Simulation summary

Compound	Symmetry	Theory	Result
AgZnNiF6	C2/c	r²SCAN+U	C46 -7.3 GPa
Ag2Ca5Ge	I4/mcm, #140	DFT (r2SCAN)	C11 63.2 GPa; C12 22.1 GPa; C13 29.2 GPa; C33 38.9 GPa; C44 21.8 GPa; C66 20.4 GPa